Relaxed structures from a DFT study of one H2O molecule in amorphous La2Si2O7

They can include metastable forms, forms that only their symmetry keeps from distorting, and reference structures, such as a clean host or a free molecule. Many lattices were held, and may come from another functional. Learned potentials proposed many of the starting structures, and made any amorphous part.

A cell of the film with one added H2O (2 H, 20 La, 71 O and 20 Si atoms), relaxed in r2SCAN+rVV10:
113
Lattice="11.5944 0.433 0.0442 0.4232 11.7853 0.2698 0.0379 0.2659 11.5464" pbc="T T T"
O 1.8 0.529 0.029
O 2.478 7.486 0.251
O 5.326 1.49 0.425
Si 10.605 8.519 0.429
O 4.994 6.181 0.631
O 9.432 9.704 0.551
La 7.875 1.972 0.668
Si 4.373 2.742 0.727
Si 0.197 3.897 0.715
O 10.328 4.948 1.035
Si 6.058 4.997 1.11
O 0.366 2.329 1.318
O 1.429 4.799 1.297
Si 9.909 11.18 1.276
Si 1.683 1.341 1.386
O 3.024 2.291 1.592
La 6.921 9.888 1.714
O 5.071 3.83 1.765
O 10.875 7.799 1.842
O 4.459 10.718 1.935
O 8.457 11.608 1.975
O 6.978 5.661 2.249
O 10.989 10.894 2.392
O 8.749 2.952 2.489
La 1.66 7.035 2.495
O 1.575 0.485 2.723
La 9.432 6.177 2.919
H 11.228 2.744 3.143
O 7.99 8.294 3.097
O 3.565 8.369 3.216
Si 4.21 9.847 3.258
O 3.274 5.711 3.747
La 2.576 3.62 3.77
H 11.431 4.143 3.931
La 5.348 6.652 3.866
O 5.692 9.516 3.853
O 11.602 3.133 3.959
Si 8.478 3.103 4.058
O 11.72 5.628 4.076
O 0.961 8.477 4.084
O 6.908 2.644 4.391
La 10.785 10.111 4.507
O 3.406 10.646 4.484
Si 2.231 11.81 4.524
O 8.783 4.608 4.57
Si 8.127 8.49 4.73
O 9.278 2.015 4.978
O 4.338 2.937 5
O 9.519 7.718 5.07
O 2.169 1.301 5.171
O 0.885 11.238 5.164
O 6.067 4.984 5.338
O 8.139 10.04 5.258
Si 5.825 3.399 5.396
O 6.931 7.668 5.488
Si 0.306 5.281 5.654
La 2.309 8.49 5.885
La 7.639 0.61 6.022
O 1.434 4.061 6.024
O 1.021 6.623 6.149
La 11.281 1.911 6.209
O 5.826 11.884 6.209
La 5.662 9.715 6.322
O 10.616 5.439 6.635
La 8.162 5.798 6.658
O 10.313 11.584 6.764
La 3.808 1.348 6.942
O 6.136 2.724 6.868
O 11.854 9.483 6.911
O 4.31 7.61 6.974
O 3.173 10.37 7.414
Si 1.812 3.864 7.673
Si 11.123 10.638 7.786
O 3.407 3.593 7.907
O 0.964 2.504 7.985
O 6.035 5.853 8.122
O 9.838 2.03 8.192
Si 5.295 7.281 8.229
La 11.246 7.429 8.16
O 6.303 8.576 8.309
O 0.736 11.146 8.442
O 7.697 11.367 8.421
O 8.108 4.168 8.529
O 1.377 5.172 8.485
O 8.948 7.03 8.539
Si 2.359 10.86 8.71
O 10.291 9.817 8.868
O 2.52 0.468 8.969
La 5.606 3.733 9.006
O 5.149 1.027 9.066
Si 8.795 2.822 9.09
O 1.416 7.621 9.499
O 7.496 1.874 9.573
La 8.221 9.187 9.614
Si 7.059 12.236 9.617
O 4.591 7.223 9.76
La 11.671 2.034 10.1
O 2.538 9.913 10.071
O 9.477 3.272 10.499
La 2.454 5.597 10.531
La 8.86 5.722 10.525
O 0.545 3.934 10.685
Si 1.72 8.629 10.708
O 3.996 3.785 10.912
O 7.108 7.406 10.92
O 10.087 7.766 10.857
O 7.018 11.295 10.937
Si 5.498 7.64 11.11
La 4.367 11.531 11.159
O 6.884 4.527 11.429
O 0.366 9.187 11.42
O 9.848 0.798 11.459
O 5.319 9.162 11.583

A cell of the film with one added H2O (2 H, 20 La, 71 O and 20 Si atoms), relaxed in r2SCAN+rVV10:
113
Lattice="11.5944 0.433 0.0442 0.4232 11.7853 0.2698 0.0379 0.2659 11.5464" pbc="T T T"
O 1.719 0.614 0.068
O 2.496 7.566 0.261
O 5.337 1.487 0.407
Si 10.574 8.512 0.433
O 4.946 6.173 0.59
O 9.407 9.699 0.581
La 7.858 1.967 0.664
Si 4.379 2.728 0.742
Si 0.282 3.893 0.798
O 10.408 4.973 0.953
Si 6.034 5.005 1.083
O 1.494 4.89 1.273
Si 9.9 11.164 1.307
Si 1.676 1.368 1.468
O 3.076 2.241 1.649
O 0.487 2.482 1.679
La 6.93 9.849 1.698
O 5.065 3.839 1.765
O 10.874 7.777 1.831
O 4.462 10.757 1.958
O 8.445 11.609 1.985
O 6.958 5.702 2.198
O 8.682 3.11 2.426
O 10.972 10.861 2.425
La 1.668 7.1 2.485
O 1.565 0.359 2.695
La 9.509 6.085 2.913
O 8.006 8.257 3.097
O 3.561 8.428 3.275
Si 4.228 9.899 3.292
La 2.533 3.71 3.723
O 3.29 5.763 3.728
La 5.376 6.671 3.842
O 5.721 9.539 3.845
Si 8.505 3.136 4.014
O 0.208 5.077 4.015
O 0.951 8.468 4.112
O 6.963 2.618 4.4
La 10.778 10.11 4.537
O 3.45 10.709 4.542
Si 2.207 11.809 4.522
O 8.762 4.623 4.595
Si 8.16 8.444 4.724
O 9.412 2.052 4.841
O 4.344 2.908 4.912
O 2.047 1.394 5.083
O 9.533 7.646 5.077
O 0.896 11.22 5.213
O 6.053 4.965 5.306
O 8.187 9.995 5.266
Si 5.818 3.377 5.352
O 6.937 7.654 5.485
Si 0.327 5.207 5.631
La 2.297 8.46 5.9
La 7.663 0.649 5.992
O 1.521 4.059 6.029
O 5.89 11.878 6.133
La 11.269 1.916 6.246
O 0.934 6.596 6.162
La 5.716 9.702 6.312
O 10.649 5.252 6.615
La 8.115 5.787 6.665
La 3.821 1.289 6.834
O 6.125 2.694 6.824
O 10.307 11.608 6.767
O 11.857 9.505 6.921
O 4.304 7.617 6.956
O 3.174 10.409 7.414
Si 1.908 3.833 7.67
O 3.476 3.435 7.832
Si 11.119 10.656 7.786
O 0.926 2.564 8.001
O 5.982 5.843 8.14
O 9.793 2.047 8.164
H 10.789 4.882 8.166
Si 5.266 7.284 8.228
La 11.217 7.451 8.186
O 6.274 8.575 8.306
O 0.725 11.192 8.423
O 7.669 11.354 8.372
O 8.045 4.146 8.54
O 1.634 5.169 8.505
O 8.879 7.124 8.461
Si 2.352 10.893 8.705
O 10.305 9.85 8.886
O 2.478 0.505 8.984
O 5.112 0.99 9.02
La 5.586 3.675 8.996
Si 8.758 2.813 9.105
O 10.708 5.11 9.145
O 1.382 7.619 9.534
O 7.462 1.837 9.55
La 8.207 9.186 9.581
Si 7.023 12.205 9.58
H 11.453 4.723 9.712
O 4.548 7.272 9.753
La 11.649 1.906 10.09
O 2.49 9.944 10.064
O 9.414 3.194 10.539
La 8.804 5.738 10.523
La 2.553 5.653 10.591
Si 1.691 8.656 10.716
O 0.707 3.725 10.813
O 10.035 7.792 10.844
O 3.983 3.759 10.924
O 7.057 7.471 10.927
O 6.978 11.265 10.902
Si 5.45 7.679 11.113
La 4.338 11.565 11.188
O 6.837 4.52 11.401
O 9.877 0.767 11.487
O 11.928 9.628 11.478
O 5.239 9.184 11.623

A cell of the film with one added H2O (2 H, 20 La, 71 O and 20 Si atoms), relaxed in r2SCAN+rVV10:
113
Lattice="11.5944 0.433 0.0442 0.4232 11.7853 0.2698 0.0379 0.2659 11.5464" pbc="T T T"
O 1.827 0.824 0.128
Si 10.651 8.392 0.308
O 5.427 1.564 0.39
O 9.387 9.492 0.398
La 7.951 1.937 0.525
O 5.065 6.207 0.633
Si 4.506 2.806 0.821
Si 0.316 3.967 0.866
Si 9.836 11.022 0.955
O 10.384 4.878 1.094
O 1.452 5.109 1.128
Si 6.183 5.056 1.105
O 10.457 1.693 1.365
Si 1.835 1.531 1.553
La 6.874 9.853 1.636
H 10.675 0.775 1.723
O 8.458 11.528 1.73
O 3.275 2.291 1.806
O 5.248 3.895 1.818
O 10.893 7.756 1.759
O 4.444 10.787 1.907
O 0.81 2.771 1.96
H 10.505 2.317 2.106
O 10.962 10.922 2.097
O 7.091 5.817 2.193
O 8.356 3.155 2.374
La 1.716 7.193 2.369
O 1.581 0.429 2.684
La 9.512 6.174 2.957
O 8.012 8.38 3.079
O 3.542 8.515 3.27
Si 4.227 9.976 3.274
O 3.3 5.852 3.648
La 2.484 3.825 3.795
La 5.388 6.75 3.775
O 5.715 9.621 3.827
Si 8.409 3.14 3.966
O 0.222 5.155 4.002
O 0.879 8.511 4.016
La 10.751 10.188 4.355
O 3.471 10.791 4.525
Si 2.216 11.869 4.515
O 9.391 1.973 4.58
O 6.923 2.655 4.559
O 8.799 4.585 4.58
Si 8.132 8.572 4.71
O 4.273 3.026 4.991
O 9.536 7.82 5.043
O 2.014 1.436 5.105
O 0.883 11.232 5.117
O 6.043 5.055 5.23
O 8.133 10.122 5.248
Si 5.756 3.487 5.409
O 6.928 7.742 5.455
Si 0.282 5.298 5.62
La 2.272 8.533 5.819
La 7.669 0.72 6.029
La 11.177 1.923 6.142
O 1.296 4.009 6.099
O 1.087 6.592 6.141
O 5.824 12.009 6.233
La 5.671 9.827 6.313
O 10.541 5.566 6.554
La 8.095 5.844 6.626
O 10.303 11.596 6.656
O 11.824 9.499 6.821
La 3.753 1.444 6.902
O 5.962 2.886 6.927
O 4.249 7.734 6.953
O 3.152 10.526 7.366
O 9.308 2.117 7.639
Si 11.093 10.646 7.692
Si 1.549 3.817 7.776
O 0.66 2.466 8.016
O 5.915 5.882 8.001
O 3.143 3.61 8.092
La 11.195 7.473 8.1
Si 5.239 7.332 8.18
O 6.27 8.605 8.27
O 0.677 11.178 8.366
O 7.616 11.385 8.366
O 8.885 7.055 8.496
O 7.963 4.282 8.556
O 1.025 5.089 8.608
Si 2.309 10.954 8.662
O 10.248 9.831 8.768
Si 8.645 2.853 8.88
O 2.391 0.566 8.994
O 5.048 1.044 9.02
La 5.514 3.829 9.059
Si 6.546 0.476 9.285
O 1.494 7.649 9.35
O 7.382 1.923 9.492
La 8.183 9.205 9.543
O 4.596 7.213 9.736
O 2.507 9.992 10.01
La 11.646 1.902 10.205
O 9.539 3.173 10.201
La 2.426 5.579 10.462
La 8.894 5.694 10.461
Si 1.764 8.634 10.584
O 10.256 7.618 10.71
O 0.665 3.643 10.943
O 7.126 7.432 10.856
O 6.924 11.318 10.869
O 4.011 3.853 11.044
Si 5.511 7.649 11.078
La 4.315 11.641 11.154
O 0.385 9.117 11.328
O 10.143 12.261 11.251
O 6.949 4.576 11.391
O 5.31 9.171 11.551
O 2.602 7.809 11.674

A cell of the film with one added H2O (2 H, 20 La, 71 O and 20 Si atoms), relaxed in r2SCAN+rVV10:
113
Lattice="11.5944 0.433 0.0442 0.4232 11.7853 0.2698 0.0379 0.2659 11.5464" pbc="T T T"
O 1.949 0.606 0.23
O 2.436 7.339 0.174
Si 10.628 8.435 0.348
O 5.338 1.554 0.437
H 9.89 3.954 0.531
O 9.463 9.634 0.476
La 7.753 1.792 0.555
O 4.973 6.308 0.804
Si 4.386 2.772 0.882
Si 0.46 3.733 1.063
Si 6.031 5.065 1.179
Si 9.955 11.096 1.243
O 10.563 4.739 1.348
O 1.635 4.799 1.421
Si 1.858 1.269 1.673
O 10.912 7.701 1.75
La 6.969 9.76 1.751
O 3.217 2.182 1.898
O 5.071 3.904 1.875
O 0.692 2.38 2.011
O 8.497 11.484 1.958
O 4.687 10.856 2.097
O 7.039 5.727 2.242
O 8.303 3.005 2.311
O 11.04 10.728 2.331
La 1.708 7.124 2.479
La 9.545 6.135 3.024
O 2.099 11.905 3.027
O 3.57 8.507 3.1
O 8.012 8.261 3.182
Si 4.282 9.926 3.348
La 2.539 3.801 3.808
Si 8.46 2.986 3.9
O 3.299 5.893 3.867
La 5.399 6.762 3.872
O 5.718 9.441 3.972
O 0.249 5.181 4.053
O 0.968 8.469 4.151
O 9.398 1.746 4.43
O 8.929 4.415 4.51
La 10.836 10.189 4.515
O 6.949 2.609 4.555
Si 2.27 11.77 4.627
O 3.498 10.635 4.665
Si 8.188 8.467 4.815
O 4.323 3.035 5.002
O 2.115 1.416 5.052
O 9.583 7.684 5.107
O 6.143 5.022 5.278
O 8.236 10.031 5.298
O 0.922 11.255 5.314
Si 5.812 3.456 5.434
O 6.99 7.672 5.596
Si 0.293 5.262 5.67
La 7.643 0.608 5.88
La 2.301 8.419 5.965
La 11.081 2.009 6.144
O 1.378 4.029 6.104
O 5.764 11.978 6.236
O 1.014 6.568 6.272
La 5.665 9.783 6.428
O 10.557 5.417 6.589
La 8.138 5.678 6.63
La 3.755 1.472 6.928
O 8.781 2.445 6.947
O 11.801 9.496 6.902
O 10.359 11.732 6.937
O 5.939 2.899 6.971
O 4.321 7.614 7.047
O 3.239 10.366 7.449
Si 1.652 3.79 7.764
Si 11.162 10.655 7.833
O 1.048 2.28 7.878
O 3.248 3.741 8.141
O 6.063 5.901 8.244
La 11.134 7.424 8.163
Si 5.283 7.313 8.324
O 7.571 11.332 8.317
O 8.806 7.115 8.447
O 6.228 8.65 8.429
Si 8.68 2.775 8.504
O 0.812 11.054 8.543
O 8.063 4.256 8.722
O 0.961 4.937 8.657
Si 2.444 10.792 8.765
O 10.287 9.842 8.89
O 2.555 0.401 9.094
O 5.128 1.109 9.07
O 10.138 2.61 9.122
La 5.52 3.772 9.141
Si 6.61 0.487 9.241
O 7.579 1.85 9.39
O 1.462 7.565 9.362
La 8.195 9.306 9.592
O 4.565 7.223 9.853
La 0.372 1.301 10.096
O 2.618 9.823 10.098
La 8.501 5.909 10.409
H 9.904 3.403 10.502
La 2.341 5.449 10.52
Si 1.75 8.523 10.62
O 10.1 7.678 10.775
O 7.062 11.385 10.884
O 0.721 3.526 11.076
O 3.895 3.767 11.083
O 7.015 7.657 11.053
Si 5.375 7.739 11.222
O 9.364 3.741 11.27
O 0.387 9.095 11.315
La 4.448 11.576 11.267
O 6.664 4.639 11.378
O 9.91 0.758 11.474
O 5.143 9.261 11.679

A cell of the film with one added H2O (2 H, 20 La, 71 O and 20 Si atoms), relaxed in r2SCAN+rVV10:
113
Lattice="11.7821 0.0593 0.1088 0.0528 11.2827 -0.2407 0.106 -0.2413 11.6377" pbc="T T T"
O 0.235 0.746 0.238
O 10.864 5.526 0.195
O 0.759 3.33 0.259
O 2.308 9.594 0.406
O 2.813 1.523 0.516
O 2.206 6.002 0.582
La 6.237 6.008 0.591
Si 3.922 9.331 0.604
Si 9.582 4.773 0.803
La 10.359 8.003 1.023
O 9.61 10.22 1.039
H 7.215 8.613 1.142
O 7.352 1.372 1.289
O 8.57 5.916 1.327
O 4.018 7.865 1.283
Si 6.32 2.634 1.405
O 4.693 10.362 1.554
Si 3.17 6.566 1.836
O 4.437 5.615 2.038
Si 3.267 1.907 2.065
O 9.977 3.825 2.089
O 6.73 3.999 2.111
O 7.468 8.703 2.137
O 4.947 1.938 2.165
O 0.207 8.942 2.174
La 0.506 11.19 2.223
La 0.771 4.591 2.254
O 2.834 3.388 2.457
O 9.883 1.171 2.634
H 6.678 8.617 2.747
O 2.707 0.711 3.003
O 10.794 6.41 3.119
O 2.15 6.562 3.061
La 8.414 10.796 3.095
O 0.14 2.515 3.187
Si 10.329 2.605 3.218
La 4.786 4.191 3.77
La 8.805 5.463 3.827
La 4.357 10.576 3.914
O 6.469 6.139 4.045
O 9.751 9.115 4.149
La 0.331 7.968 4.184
O 5.902 8.778 4.18
O 6.435 0.444 4.37
O 9.537 3.17 4.492
O 0.149 10.914 4.597
O 2.755 8.981 4.684
O 6.738 3.11 4.823
Si 6.454 7.487 4.926
O 4.456 1.745 5.198
Si 6.125 1.715 5.314
O 2.435 3.453 5.276
O 8.055 7.561 5.399
Si 9.034 8.915 5.584
O 0.529 6.157 5.81
O 4.546 4.952 5.9
O 8.089 10.162 5.926
Si 3.091 2.224 6.014
O 2.277 0.757 6.061
Si 0.843 -0.073 6.183
O 9.741 5.368 6.236
Si 2.778 8.941 6.291
O 5.756 7.229 6.414
La 8.561 3.178 6.658
O 1.342 9.76 6.664
O 10.035 8.45 6.759
O 6.562 1.568 6.857
Si 11.232 5.513 6.896
Si 5.555 5.653 6.905
O 4.014 9.808 6.934
La 2.413 5.111 7.013
O 2.736 7.548 7.087
O 6.979 4.966 7.178
O 0.144 4.083 7.328
O 9.398 1.174 7.394
O 0.17 0.626 7.495
O 3.463 2.57 7.563
La 8.606 6.612 8.077
La 7.471 -0.091 8.164
O 4.72 5.766 8.287
O 11.039 6.415 8.281
Si 10.561 0.853 8.467
La 2.929 0.338 8.628
La 11.445 8.765 8.64
La 4.603 8.138 8.662
O 9.331 4.341 8.846
O 7.031 8.543 8.762
O 10.171 10.744 8.961
O 7.587 2.386 9.322
O 5.078 0.709 9.378
La 5.25 3.305 9.376
O 2.005 9.581 9.372
O 2.111 4.937 9.544
O 10.67 1.905 9.669
La 11.717 4.016 9.833
O 1.734 1.765 9.873
Si 8.287 3.716 9.914
O 9.313 8.139 9.948
O 7.153 4.855 10.16
Si 7.826 8.777 10.21
O 2.848 7.337 10.3
O 7.751 10.419 10.401
Si 2.934 5.712 10.681
Si 1.849 8.639 10.675
O 4.444 5.197 10.821
O 0.332 8.146 10.797
O 4.657 9.293 10.757
Si 1.426 1.647 11.447
O 9.077 3.447 11.357
O 7.097 7.955 11.396
La 5.67 0.118 11.498
La 9.654 0.542 11.643
O 5.803 2.629 11.553

A cell of the film with one added H2O (2 H, 20 La, 71 O and 20 Si atoms), relaxed in r2SCAN+rVV10:
113
Lattice="11.7821 0.0593 0.1088 0.0528 11.2827 -0.2407 0.106 -0.2413 11.6377" pbc="T T T"
O 0.19 0.758 0.171
O 0.791 3.315 0.184
O 10.848 5.463 0.226
O 2.502 9.861 0.193
O 7.7 8.413 0.329
O 2.749 1.463 0.545
O 2.13 6.093 0.564
La 6.322 6.357 0.641
Si 9.543 4.717 0.815
Si 3.903 9.265 0.83
La 10.427 7.972 0.851
O 7.224 1.404 1.027
O 9.787 10.258 0.95
Si 6.103 2.61 1.116
O 8.551 5.863 1.345
O 4.787 10.343 1.646
O 6.426 4.052 1.703
Si 2.912 6.632 1.925
O 3.321 8.203 1.884
O 4.379 5.972 2.032
Si 3.229 1.846 2.073
O 4.902 1.903 2.082
O 9.911 3.748 2.094
O 0.211 8.862 2.119
La 0.349 11.127 2.162
La 0.694 4.448 2.254
O 2.828 3.357 2.447
La 8.063 10.546 2.646
O 9.621 1.106 2.66
O 2.715 0.646 3.031
O 10.753 6.428 3.107
O 11.804 2.399 3.211
Si 10.197 2.49 3.227
O 1.959 6.298 3.153
H 4.605 6.989 3.357
La 4.8 4.284 3.652
O 6.634 6.231 3.738
La 8.857 5.443 3.87
O 6.398 9.022 3.98
La 4.42 10.596 3.983
O 9.471 9.459 4.091
La 0.213 7.956 4.186
O 6.515 0.503 4.271
O 4.557 7.27 4.302
H 3.726 7.861 4.42
O 9.571 3.148 4.546
O 0.233 10.876 4.534
O 6.76 3.211 4.699
Si 6.465 7.565 4.699
O 2.664 8.859 4.671
O 4.523 1.797 5.104
Si 6.205 1.789 5.194
O 8.157 7.492 5.226
O 2.521 3.537 5.256
Si 9.01 8.899 5.539
O 0.591 6.194 5.828
O 4.683 4.967 5.873
O 2.327 0.851 5.985
Si 3.189 2.294 5.96
Si 0.889 0.021 6.101
O 9.804 5.365 6.258
O 5.981 7.304 6.337
Si 2.756 8.978 6.281
O 10.305 8.421 6.414
O 8.03 9.737 6.5
O 6.627 1.593 6.74
La 8.564 3.222 6.698
O 1.409 9.903 6.667
O 4.063 9.859 6.673
Si 11.287 5.557 6.912
Si 5.635 5.776 6.858
La 2.493 5.209 6.964
O 2.735 7.639 7.153
O 7.005 5.022 7.262
O 0.183 0.766 7.361
O 9.387 1.197 7.364
O 0.234 4.15 7.359
O 3.602 2.589 7.517
La 8.618 6.733 8.005
La 7.458 -0.016 8.225
O 4.754 5.933 8.222
O 11.071 6.481 8.275
Si 10.601 0.906 8.385
La 3.008 0.365 8.491
La 11.516 8.806 8.522
La 4.693 8.339 8.72
O 9.312 4.478 8.899
O 10.288 10.784 8.891
O 5.17 10.917 9.038
O 7.519 2.537 9.246
O 2.202 9.644 9.238
O 7.006 8.123 9.302
La 5.213 3.705 9.385
O 10.692 1.973 9.58
O 2.233 4.943 9.556
O 1.81 1.687 9.836
La 11.755 4.056 9.825
Si 8.266 3.8 9.929
O 9.483 8.185 9.896
O 7.132 4.906 10.32
O 2.832 7.415 10.256
O 7.84 10.378 10.402
Si 8.035 8.729 10.453
Si 1.948 8.792 10.582
Si 2.947 5.825 10.695
O 0.416 8.372 10.722
O 4.484 5.394 10.886
O 4.966 8.603 11.236
O 5.49 2.345 11.271
O 9.073 3.411 11.333
Si 1.438 1.609 11.401
La 5.637 -0.132 11.47
La 9.681 0.599 11.562

A cell of the film with one added H2O (2 H, 20 La, 71 O and 20 Si atoms), relaxed in r2SCAN+rVV10:
113
Lattice="11.7821 0.0593 0.1088 0.0528 11.2827 -0.2407 0.106 -0.2413 11.6377" pbc="T T T"
O 10.801 5.506 0.224
O 0.173 0.73 0.271
O 0.7 3.313 0.294
O 2.25 9.585 0.437
O 2.75 1.503 0.553
O 2.144 5.986 0.622
La 6.18 5.99 0.625
Si 3.861 9.314 0.646
Si 9.522 4.75 0.834
La 10.307 7.981 1.059
O 9.556 10.196 1.065
H 7.152 8.584 1.161
O 7.29 1.35 1.321
O 3.946 7.854 1.338
Si 6.255 2.61 1.438
O 8.511 5.893 1.361
O 4.634 10.347 1.592
Si 3.107 6.546 1.878
Si 3.206 1.884 2.101
O 9.917 3.8 2.117
O 6.667 3.978 2.138
O 4.378 5.599 2.073
O 4.886 1.917 2.203
O 7.401 8.671 2.157
O 0.158 8.915 2.206
La 0.713 4.566 2.295
La 0.443 11.166 2.255
O 2.774 3.366 2.493
O 9.816 1.145 2.668
H 6.613 8.59 2.768
O 2.643 0.689 3.039
O 2.091 6.53 3.105
La 8.343 10.768 3.119
O 0.076 2.487 3.219
Si 10.265 2.581 3.248
O 10.739 6.383 3.154
La 4.725 4.173 3.802
La 8.75 5.445 3.859
La 4.295 10.555 3.95
O 6.415 6.125 4.08
La 0.273 7.945 4.221
O 5.854 8.766 4.216
O 9.687 9.079 4.155
O 6.372 0.425 4.396
O 9.474 3.15 4.521
O 2.696 8.956 4.717
O 11.87 10.948 4.738
O 6.675 3.091 4.855
Si 6.399 7.473 4.963
O 4.395 1.726 5.229
Si 6.064 1.694 5.342
O 2.378 3.438 5.307
O 7.999 7.545 5.445
Si 8.989 8.896 5.602
O 0.471 6.133 5.843
O 4.485 4.937 5.933
O 8.056 10.153 5.939
Si 3.031 2.208 6.045
O 2.215 0.742 6.089
Si 0.783 -0.091 6.214
O 9.682 5.346 6.267
Si 2.72 8.922 6.323
O 5.695 7.213 6.448
La 8.495 3.159 6.686
O 1.288 9.746 6.698
O 10.003 8.435 6.767
O 6.505 1.541 6.884
Si 11.173 5.492 6.929
Si 5.493 5.637 6.939
La 2.354 5.094 7.049
O 3.957 9.789 6.961
O 2.674 7.531 7.125
O 6.917 4.949 7.212
O 9.339 1.165 7.428
O 0.11 0.61 7.524
O 11.868 4.123 7.473
O 3.403 2.555 7.594
La 8.546 6.591 8.103
La 7.42 -0.117 8.187
O 4.659 5.751 8.322
O 10.977 6.397 8.312
Si 10.502 0.837 8.498
La 2.865 0.321 8.655
La 4.543 8.124 8.697
La 11.386 8.747 8.67
O 6.974 8.535 8.784
O 9.267 4.323 8.878
O 10.108 10.725 8.982
O 5.014 0.675 9.407
O 7.522 2.364 9.354
La 5.183 3.287 9.417
O 1.955 9.562 9.403
O 2.05 4.92 9.582
O 10.613 1.883 9.704
O 1.675 1.749 9.908
Si 8.224 3.694 9.946
La 11.657 3.995 9.867
O 9.258 8.123 9.963
O 7.087 4.829 10.198
Si 7.773 8.759 10.232
O 2.788 7.32 10.338
O 7.697 10.4 10.431
Si 2.872 5.695 10.721
Si 1.792 8.625 10.708
O 0.274 8.134 10.829
O 4.606 9.26 10.802
O 4.383 5.179 10.859
O 9.017 3.425 11.388
O 7.049 7.927 11.414
La 5.612 0.093 11.526
Si 1.367 1.63 11.482
O 5.734 2.599 11.585
La 9.594 0.523 11.674

A cell of the film (20 La, 70 O and 20 Si atoms), relaxed in r2SCAN+rVV10:
110
Lattice="11.7821 0.0593 0.1088 0.0528 11.2827 -0.2407 0.106 -0.2413 11.6377" pbc="T T T"
O 0.2 0.737 0.183
O 0.797 3.291 0.218
O 10.836 5.454 0.22
O 2.456 9.79 0.303
O 7.668 8.443 0.395
O 2.779 1.442 0.519
O 2.179 6.119 0.668
La 6.298 6.36 0.673
Si 9.529 4.719 0.818
La 10.41 7.96 0.877
Si 3.903 9.25 0.885
O 7.213 1.381 1.037
O 9.789 10.257 0.959
Si 6.116 2.608 1.135
O 8.55 5.875 1.358
O 6.48 4.031 1.741
O 4.795 10.359 1.652
Si 3.015 6.614 2.044
O 3.439 8.184 1.994
Si 3.223 1.807 2.07
O 4.898 1.899 2.082
O 9.902 3.755 2.096
O 4.434 5.882 2.053
O 0.182 8.838 2.148
La 0.287 11.11 2.188
La 0.718 4.439 2.286
O 2.808 3.31 2.455
O 9.587 1.117 2.635
La 7.985 10.579 2.575
O 2.682 0.606 3.006
O 10.768 6.398 3.135
O 11.776 2.388 3.228
Si 10.171 2.489 3.221
O 2.042 6.244 3.248
La 4.792 4.237 3.645
La 8.875 5.422 3.872
O 6.557 6.203 3.879
O 6.206 8.9 3.99
La 4.323 10.479 3.996
O 9.327 9.66 4.146
La 0.328 7.919 4.207
O 6.464 0.418 4.3
O 9.533 3.143 4.54
O 0.256 10.811 4.548
O 6.718 3.134 4.738
O 2.692 8.826 4.708
Si 6.63 7.565 4.752
O 4.475 1.749 5.109
Si 6.15 1.708 5.213
O 8.258 7.536 5.186
O 2.477 3.503 5.275
Si 9.087 8.963 5.577
O 4.557 5.136 5.766
O 0.542 6.132 5.832
O 2.303 0.822 6.019
Si 3.158 2.264 5.971
Si 0.88 -0.034 6.127
O 9.741 5.345 6.274
O 5.931 7.343 6.268
O 10.459 8.499 6.305
Si 2.767 8.921 6.306
La 8.49 3.193 6.688
O 8.094 9.576 6.689
O 1.426 9.879 6.717
O 6.573 1.516 6.76
Si 5.573 5.81 6.789
O 4.056 9.801 6.757
Si 11.224 5.539 6.927
La 2.439 5.183 6.972
O 6.942 5.035 7.163
O 2.666 7.605 7.211
O 0.136 0.721 7.36
O 9.337 1.172 7.376
O 0.178 4.147 7.406
O 3.593 2.59 7.52
La 8.556 6.692 8.095
O 4.735 5.928 8.183
La 7.419 -0.05 8.258
O 10.997 6.506 8.259
Si 10.561 0.882 8.386
La 2.992 0.342 8.501
La 11.508 8.803 8.53
La 4.638 8.315 8.786
O 9.282 4.457 8.893
O 10.26 10.765 8.911
O 5.151 10.92 9.057
O 7.471 2.547 9.242
O 2.207 9.66 9.326
La 5.173 3.727 9.404
O 6.957 8.079 9.377
O 10.658 1.951 9.581
O 2.22 4.924 9.641
O 1.782 1.691 9.838
Si 8.235 3.795 9.933
La 11.753 4.013 9.856
O 9.439 8.166 9.938
O 7.123 4.933 10.302
O 2.782 7.404 10.299
O 7.802 10.369 10.427
Si 7.996 8.722 10.502
Si 1.915 8.784 10.648
O 0.376 8.373 10.742
Si 2.928 5.828 10.771
O 4.487 5.439 10.891
O 5.502 2.383 11.292
O 9.043 3.414 11.339
O 4.927 8.607 11.257
Si 1.444 1.59 11.411
La 5.582 -0.11 11.483
La 9.684 0.582 11.556
